Calculated properties

SnGeC2 (Cmmm) | SevenNet-l3i5 (machine-learned potential) | ΔE_mix vs. P42/mnm GeC and P42/mnm SnC: 43.40 meV per atom